the gas-phase oxidative addition Ir(CH2CHCH2)(CO)2 + HI → IrH(CH2CHCH2)I(CO)2
functional: ωB97M-V//ωB97X-D3(BJ)
Eckart tunneling correction factor for the highest transition state at 100 °C: 1
Eckart tunneling correction factor for the highest transition state at 200 °C: 1
Eckart tunneling correction factor for the highest transition state at 300 °C: 1
Eckart tunneling correction factor for the highest transition state at 400 °C: 1

amorphous form of In2O3, O atom (bonded to 3 In; 2.81 Å from the defect) at two interstitial H from a split H2 (charge 0; as one H on metal and a hydroxyl; the metals nearest to either H are In at 1.9 Å, In at 2.1 Å, In at 2.6 Å, In at 2.6 Å and In at 3.1 Å)
functional: r²SCAN
remark: not checked against measurements; a learned potential made the glass; includes a lasting rearrangement of the glass; with the core hole its sign may differ
initial-state O 1s core-level binding energy shift relative to the O average in the defect-free film: -0.14 eV
change in the atom's initial-state O 1s binding energy on introducing the defect: -0.03 eV

amorphous In-Ga-Zn oxide (In:Ga:Zn = 1:1:2), Zn atom (neighbours O at 1.97, 1.98, 2.01 and 2.02 Å; nearest metal Zn at 2.89 Å; 5.1 Å from the defect) at an O vacancy with one H 2.2 Å away (charge 0; as H on metal; the missing O was bonded to 2 Ga and 1 Zn; the metals nearest to the vacant site are Ga at 1.9 Å, Zn at 2.5 Å, Ga at 2.7 Å, Zn at 3.1 Å and Zn at 3.2 Å)
functional: HSE06 on r2SCAN geometries
remark: a learned potential made the glass; this form is never the stable one in HSE06
spin-up minus spin-down s-electron count in the atomic PAW sphere: 0.004 electrons
p-projected spin density integrated over the atomic PAW sphere: 0.003 electrons
atomic d spin population ρd within the PAW radius: 0.001 electrons

ZrF4* → ZrF3* + F* over the clean Al-terminated D023-ZrAl3(110) surface
functional: rev-vdW-DF2
remark: this method missed its lab check
ETS − EIS, with the adsorbed reactant as initial state: 1.06 eV
ETS − E(gas-phase reactant): -1.12 eV

iridium(IV) oxide (space group P42/mnm, No. 136), rutile-type, (110)[001] shear, all other stress components relaxed
functional: r²SCAN
remark: not checked against measurements; in r2SCAN an instability sets in before the peak
shear strain (engineering) at peak stress: 33.9 %

WSe2, recoiling W atom, 2H polytype, bonded to 6 Se, 150-atom cell at 0 K, at r2SCAN+rVV10's lattice, kicked about 3° off [10-10], 65° from pointing at a bonded neighbour, on a line that passes 1.5 Å from the W atom 2.9 Å ahead, one trajectory after a recoil of 29.7 eV
functional: r2SCAN molecular dynamics
kinetic energy of the primary knock-on atom at 97.07 fs: 0.10 eV
kinetic energy of the primary knock-on atom at 145.83 fs: 0.18 eV
kinetic energy of the primary knock-on atom at 212.35 fs: 0.02 eV
kinetic energy of the primary knock-on atom at 317.51 fs: 0.19 eV
kinetic energy of the primary knock-on atom at 469.41 fs: 0.72 eV
kinetic energy of the primary knock-on atom at 707.26 fs: 0.15 eV

acid hydrolysis of the Si–N bond in the silicon nitride cluster model SiF3-NHSi(OH)3 by H3O⁺ in aqueous solution, associative pathway, 3 additional explicit waters, etchant concentration 1 mol/L
functional: r2SCAN-D4/SMD//B3LYP-D4
remark: this method missed its lab check; ωB97M-V's Si-N barriers are far below those from measured etch rates
effective activation Gibbs energy at 25 °C (maximum rise above the lowest preceding minimum, reactants included): 49.9 kJ/mol
log10 of the pseudo-first-order Eyring rate constant per bond in s⁻¹ at 25 °C and 1 mol/L etchant: 4.0

H-elimination step BH2N(C(CH3)(NCH3))(CH3)(ad) → BHN(C(CH3)(NCH3))(CH3)(ad) + H(ad) on Ru(10-11)
functional: optB88-vdW//rev-vdW-DF2
remark: not checked against measurements; a lower, chelated state may have been missed
energy change of the surface reaction, each species adsorbed on its own: -0.28 eV

Al7N8Sc (space group Cm, No. 8), W interstitial, ordered alloy
functional: r2SCAN with HSE06 band edges
remark: a lower state may be missing; spin-orbit coupling matters here, and is left out; less sure for a partly filled d or f shell; a charge may not be stable; the host's gap may be too narrow
(0/-) CTL above the VBM: 4.78 eV
(0/-) CTL below the CBM: 0.56 eV
(-/2-) CTL above the VBM: 4.79 eV
(-/2-) CTL below the CBM: 0.55 eV

the reaction Ta(CH3)2(NH)Cl* → Ta(CH3)(NH)Cl* + CH3* on N-terminated ε-TaN(10-11)
functional: rev-vdW-DF2
remark: this method missed its lab check
ETS − EIS, with the adsorbed reactant as initial state: 0.66 eV

reaction CoCp(CO)2(g) + 12 N2O(g) → Co(s) + 7 CO2(g) + 5/2 H2(g) + 12 N2(g)
functional: optB88-vdW//rev-vdW-DF2
remark: this method missed its lab check, putting depositions too far uphill
E_elec(products) − E_elec(reactants): -29.43 eV
reaction free energy at 200 °C with each gas at 1 bar: -35.93 eV
reaction free energy at 300 °C with each gas at 1 bar: -37.09 eV
reaction free energy at 400 °C with each gas at 1 bar: -38.28 eV

cluster of 4 platinum atoms on the tungsten (110) surface with half a monolayer of oxygen ordered (2×1) in threefold hollow sites, lowest-energy isomer identified, without surface reaction
functional: r2SCAN+rVV10
remark: this method missed its lab check; a larger cell may hold a lower, longer shape; rests on an intact structure that is metastable against reacting with the surface
−E_form per atom of the adsorbed cluster, relative to isolated adatoms (positive = stable): -0.32 eV
binding energy of one atom to the rest of the adsorbed cluster, relative to an isolated adatom (positive if bound): -1.82 eV
excess energy per atom relative to the bulk metal: 0.63 eV
Eb/n relative to isolated gas-phase atoms (positive = bound): 5.48 eV
fragmentation energy into adsorbed clusters of 2 and 2 atoms: -1.52 eV

β-phase Si3N4(10-10) with 4.5 NH2 and 4.5 NH per square nanometre and OH adsorbed on it, coverage 0.76 per nm², reacted: OH2 (with H from the surface, unbound)
functional: r2SCAN+rVV10
remark: not checked against measurements; other products may be lower
reactive adsorption energy from the gas (negative if exothermic): -1.46 eV

amorphous GaZnO_x (Ga/Zn = 1/2), O atom (bonded to 2 Ga and 1 Zn; to 1 Ga and 3 Zn without the defect; 3.47 Å from the defect) at an O vacancy holding one H (charge +1; as H on metal; the missing O was bonded to 1 Ga and 3 Zn; nearest metals Zn at 1.7 Å, Zn at 2.3 Å, Zn at 2.5 Å, Zn at 2.6 Å and Ga at 3.3 Å)
functional: LAK on r2SCAN geometries
remark: such values missed their lab check; a learned potential made the glass; includes a lasting rearrangement of the glass
¹⁷O quadrupolar coupling constant C_Q: 2.21 MHz

outdiffusion of fluorine at the ScSi(010) surface with Sc termination, a, b, c with c < a < b, 1.7 atoms of F per nm², segregation from the most stable site ≤ 2.15 Å deep to the most stable surface site
functional: rev-vdW-DF2
remark: not checked against measurements; run without spin, though it may be magnetic; metastable, as a structure with a displaced host atom lies lower; a lower minimum on the inner side makes the barrier from there higher; the saddle leads to a state with a displaced host atom
effective barrier for the overall process, ZPE not included: 0.23 eV
ZPE(TS) − ZPE(IS): -0.01 eV
pre-exponential factor k0 of the rate coefficient at 300 °C: 5.6e+12 s⁻¹

β-gallium sesquioxide, defect pair of a Li substitutional on Ga and the O vacancy, charge +2, spin 1, on the Ga site with 4 O at a mean 1.84 Å and the O site with 3 Ga at a mean 1.91 Å, about Cs symmetry, nucleus: Ga with 4 O at 1.83 to 1.87 Å, 3.31 Å from the atom with the most spin, mean of 2 alike
functional: PBEsol on HSE06 geometries
remark: the isotropic part lacks core polarization
isotropic hyperfine parameter a(⁶⁹Ga): -12.2 MHz
Ga-69 dipolar hyperfine constant A_dip (A∥ = A_iso + 2A_dip): 0.39 MHz

SnF4(001), reaction Sn(CH3CN)* + CH3CN(g) → Sn(CH3CN)2* at a top Sn atom (originally bonded to 6 F), 1.65 nm² cell
functional: ωB97M-V//r2SCAN+rVV10
remark: not checked against measurements; a state may be metastable
reaction energy of ligand uptake: -0.66 eV

amorphous Si2N2O network, reaction Si-O + CH3OH → Si-OCH3 + H-O of one molecule with one Si-O bond, breaking one 1.63 Å bond picked so that both TS and product lie low in energy, where the target Si bonds to 3 O and 1 N and the outgoing O has 2 bonds to Si meeting at 120°
functional: r2SCAN+rVV10
remark: a learned potential made the glass
ΔE_ZPE (free gas + empty glass → pre-reactive complex): 0.13 eV

4H-carborundum, defect pair of a Sc substitutional on Si and the H interstitial, 4H polytype, charge 0, on the Si site with 4 C at 1.88 to 1.89 Å, atom: C with 1 H at 1.08 Å, 3 Si at 1.90 to 1.91 Å and 1 Sc at 2.16 Å, 1.1 Å from the defect
functional: r2SCAN ΔSCF
remark: such values missed their lab check
initial-state component of the carbon 1s XPS chemical shift, referenced to the same crystallographic site in the defect-free host: 0.50 eV
ΔEB(C 1s) due to final-state effects (vs. the same site in the pristine host): 0.09 eV

anatase TiO2 with 1 Nd for Ti and 1 Ta for Ti in 16 formula units, lowest arrangement found, stress-free, space group P1, the ideal anatase cell's axes a ≤ b
functional: PBEsol
remark: the same calculation in PBEsol on the r2SCAN+rVV10 structure missed its lab check
high-frequency dielectric constant along a: 6.32
relative permittivity at optical frequencies for E ∥ b: 6.33
optical-frequency dielectric constant for E ∥ c: 5.77

bare Ir(111), band of the skeletal bend at C bonded to three C and Pt (mixed with the skeletal bend at Ir bonded to C and 9 Ir; skeletal bend at CH bonded to two C, Ir and Pt; the highest in wavenumber of 3 such; one mode per cell) at the reacting site after the step Pt(MeCp)Me3 → C9H15Pt* + H* (Pt(MeCp)Me3 dissociates at a C-H bond of the ring's methyl), 1.0 nm² cell
functional: r2SCAN+rVV10
remark: such values missed their lab check in r2SCAN+rVV10; the product may have lower forms
harmonic frequency: 644 cm-1
harmonic wavenumber with deuterium substituted for hydrogen: 603 cm-1

elemental silicon, defect pair of an In substitutional and the Cr interstitial, ground-state structure at each charge state q
functional: r²SCAN
(+/0) CTL above the VBM: 0.19 eV
pressure dependence of the (+1/0) level above EV, d(ET − EV)/dP: 2 meV/GPa
shift per unit pressure of the (+1/0) trap depth measured from the conduction band edge, EC − ET: -19 meV/GPa

amorphous In-Ga oxide (In:Ga = 1:1), In atom (bonded to 4 O; 3.31 Å from the defect) at an O vacancy with one H 3.4 Å away (charge -1; as H on metal; the missing O was bonded to 3 In and 1 Ga; the metals nearest to the vacant site are In at 1.5 Å, In at 2.0 Å, Ga at 2.2 Å, In at 3.3 Å and Ga at 3.6 Å)
functional: r²SCAN
remark: not checked against measurements; a learned potential made the glass; metals trap two of the electrons, and in HSE06 such forms are almost never as stable as charge +1; without the cell's charged background, about 0.2 eV higher per unit of positive charge; with the core hole its sign may differ
initial-state In 1s core-level binding energy shift relative to the In average in the defect-free film: 0.53 eV
change in the atom's initial-state In 1s binding energy on introducing the defect: 0.46 eV

bare CoSi2(111), ending in a Si-Co-Si trilayer, ordered monolayer of the amine C12H27N (R-NH2 → RNH2*, R = dodecyl), coverage 4.1 molecules nm⁻², 2 per surface cell
functional: rev-vdW-DF2
remark: not checked against measurements
bare-substrate work function: 5.32 eV

amorphous In-Ga-Zn oxide (In:Ga:Zn = 1:4:1), In atom (neighbours O at 2.07, 2.10, 2.12, 2.13 and 2.14 Å; nearest metal Ga at 3.30 Å; 3.12 Å from the defect) at an O vacancy with one H 2.2 Å away (charge 0; as H on metal; the missing O was bonded to 3 Ga; the metals nearest to the vacant site are Ga at 1.6 Å, Ga at 1.7 Å, Ga at 2.4 Å, Ga at 3.7 Å and Ga at 3.7 Å)
functional: HSE06 on r2SCAN geometries
remark: a learned potential made the glass; this form is never the stable one in HSE06
spin-up minus spin-down s-electron count in the atomic PAW sphere: -0.001 electrons
p-projected spin density integrated over the atomic PAW sphere: 0.000 electrons
atomic d spin population ρd within the PAW radius: 0.001 electrons

BiSbTe3 (space group P2/m), La on Sb's site, an ordered alloy
functional: DD-RSH-CAM
distance between La and its nearest neighbor Te in the 0 charge state: 3.20 Å
lanthanum displacement from the lattice site in the 0 charge state: 0.04 Å

monoclinic zirconium(IV) oxide, Au substitutional on Zr, charge -1, atom: Au with 4 O at 1.96 to 2.03 Å, part of the defect
functional: r2SCAN ΔSCF
remark: such values missed their lab check, which had only other elements; the frozen core may make Au's shifts too large
Au 4f BE shift referenced to the gold-on-zirconium defect with charge -3: 2.60 eV
initial-state contribution to the Au 4f core-level shift relative to substitutional Au on the Zr site in charge state -3: 2.93 eV
final-state component of the Au 4f CLS (vs. Au_Zr with q = -3): -0.33 eV

reaction of Si(OSiH3)2(OH)–OH (model compound for SiO2) with H3PO4 and the H3O⁺ ion that cleaves the Si–O linkage in water, 3 additional explicit water molecules, 1 M preassociated etchant, associative pathway
functional: PBE0-D3(BJ)/SMD//B3LYP-D4
remark: this method missed its lab check
free energy of the pre-reaction complex with respect to the isolated reactants at 25 °C: 22.2 kJ/mol
free energy of the Si–O bond-forming transition state TS1 relative to the isolated reactants at 25 °C: 72.7 kJ/mol
ΔG of the first intermediate (adduct) vs. separated reactants at 25 °C: 48.3 kJ/mol
second-intermediate free energy referenced to the free reactants (adduct, 25 °C): 58.7 kJ/mol
G(TS2) − G(separated reactants) for the Si–O bond-breaking step at 25 °C: 59.9 kJ/mol
ΔG(separated reactants → product complex) at 25 °C: 10.9 kJ/mol

boron nitride (space group F-43m, No. 216), Ni substitutional on B, charge 0, spin 3/2, about Td symmetry, nucleus: Ni with 4 N at 1.79 Å, part of the defect and with the most spin
functional: HSE06
remark: not checked against measurements
NQCC of ⁶¹Ni: 0.00 MHz

Re_5 cluster supported on a MoS2 monolayer, lowest-energy 2D structure, lying flat
functional: r2SCAN+rVV10
shortest Re-Re distance in the cluster: 2.23 Å
shortest adsorbate–S(surface) distance: 2.27 Å
cluster charge by Bader (QTAIM) partitioning: 1.17 e
μ_spin(cluster), Hirshfeld: 1.1 Bohr magnetons
adhesion energy of the cluster to the support, without cluster relaxation energy (positive = attractive): 5.33 eV

fluorite calcium difluoride, defect pair of a Na substitutional on Ca and a F self-interstitial, net charge 0 e
functional: r²SCAN
q_Bader(F) for one atom 1.1 Å from the defect center: -0.16 e
net Bader charge of one fluorine atom located 2.1 Å from the center of the defect, for the lower-valued of 2 kinds of site there: -0.55 e
q_Bader(F) for one atom 2.1 Å from the defect center (higher of 2 distinct values at this distance): -0.31 e
q_Bader(F) averaged over 3 atoms 2.5 Å from the defect center: -0.84 e
q_Bader(F) for one atom 2.6 Å from the defect center: -0.85 e
q_Bader(F) for one atom 3.0 Å from the defect center: -0.84 e

aluminium nitride, defect pair of a Si substitutional on Al and a Zn substitutional on Al, charge 0, atom: N with 1 Si at 1.73 Å, 2 Al at 1.89 to 1.90 Å and 1 Zn at 2.08 Å, 1.7 Å from the defect
functional: r2SCAN ΔSCF
remark: such values missed their lab check
N 1s core-level shift relative to the perfect crystal: 0.24 eV
initial-state contribution to the N 1s core-level shift relative to the perfect crystal: 0.35 eV
screening contribution to the N 1s binding-energy shift with respect to the pristine crystal: -0.11 eV